First-principles data

Crystal & Space group & Case & Functional & Work function [eV] & observed \\
\hline
Mg3RuPd2Sn3 & P-62m & (11-20) surface, ending in Sn over 2 Mg & r2SCAN & 4.02 & - \\
CaCuIn2 & Cmcm & (001) surface, In termination above CaCu & r2SCAN & 4.27 & - \\
Ta5Nb4Fe & P4/mmm & (001) surface, ending in Nb over Ta, Nb, Ta, Nb, Ta and Fe & r2SCAN & 3.72 & - \\
MgAg3Zn4 & Immm & (011) surface, a half layer of Zn termination above Zn and Ag & r2SCAN & 4.16 & - \\
Y3Mg3IrPd2 & P-62m & (11-20) surface, Mg termination above 2 Y & r2SCAN & 3.05 & - \\
Mn3Co4Si & I4/mmm & (101) surface, ending in half a plane of Co over Si & r2SCAN & 4.51 & - \\
Remeika phase La3Ru4Sn13 & - & (111) surface, 3 Sn termination above La3Ru4 & r2SCAN & 3.73 & - \\
Ba2PdGa10 & I4/mmm & (101) surface, a half layer of Ba termination above Ga and Pd & r2SCAN & 2.86 & - \\
NiPt4 & I4/m & (110) surface, a half layer of Ni termination above Pt & r2SCAN & 5.02 & - \\
Sc3Mg4Al & Immm & (013) surface, Sc termination above Sc and Mg & r2SCAN & 3.38 & - \\
YScMg2Ag4 & R-3m & (0001) surface, a half layer of Ag termination above Y & r2SCAN & 3.18 & - \\
Hf5S8 & R-3m & (0001) surface, ending in half a plane of Hf over 4 S & r2SCAN & 3.55 & - \\
GaIrO4 & I4_1md & (101) surface, O termination above IrO2, O and Ir & r2SCAN & 6.22 & - \\
Ti4ZnN2 & Cmcm & (001) surface, ending in Ti over N & r2SCAN & 3.64 & - \\
LaPd2SbP & P4/nmm & (001) surface, a half layer of Sb termination above 2 Pd & r2SCAN & 4.42 & - \\
Ca3Ni4Si4 & I-43m & (211) surface, Si termination above 2 Si & r2SCAN & 3.69 & - \\
platinum silicide & P4/nmm & (100) surface, PtSi termination above PtSi & r2SCAN & 5.07 & PtSi (Pnma): work function 5.4 eV (300 K) \\
PbTaS2 & P6_3/mmc & (10-11) surface, a half layer of S termination above S and Ta & r2SCAN & 4.35 & - \\
CePdAs & P6_3/mmc & (10-10) surface, PdAs termination above 2 Ce & r2SCAN & 4.07 & - \\
La3SnO2 & I4/mmm & (001) surface, O termination above 2 La & r2SCAN & 1.56 & - \\
Co2B & I4/mcm & (110) surface, ending in 2 Co over Co & r2SCAN & 4.72 & - \\
Ba2Ag4In3Sn & P-4m2 & (100) surface, BaAg2In2 termination above BaAg2InSn & r2SCAN & 3.53 & - \\
ZrRhP & Pnma & (100) surface, ending in Zr over Rh & r2SCAN & 3.01 & - \\
σ-Ta2Al & P4_2/mnm & (001) surface, a half layer of Ta termination above Ta6Al5 & r2SCAN & 4.06 & - \\
AgInTeSe & R3m & (0001) surface, ending in Se over In & r2SCAN+rVV10 & 4.94 & - \\
Magnéli phase V7O13 & - & (110) surface, VO2 (out of V3O4) termination above VO2 (out of VO3), VO, O, VO2, V, 2 O, O and O & r2SCAN & 5.29 & - \\
Y9Al3O2 & P-3m1 & (10-10) surface, ending in 2 Y over YAlO, 2 Y and YAlO & r2SCAN & 3.20 & - \\
cubic Laves phase EuRh2 & - & (311) surface, Rh termination above Eu & r2SCAN & 3.63 & - \\
YNi6Si4 & P-6m2 & (0001) surface, Ni3Si3 termination above YNi3Si & r2SCAN & 4.80 & - \\
NdPd2Si2 & I4/mmm & (103) surface, Pd termination above Si & r2SCAN & 3.94 & - \\
CsV2OS2 & P4/mmm & (102) surface, ending in half a plane of V over S & r2SCAN & 3.13 & - \\
ScIr3B2 & P6/mmm & (10-10) surface, a half layer of ScIr termination above B & r2SCAN & 4.30 & - \\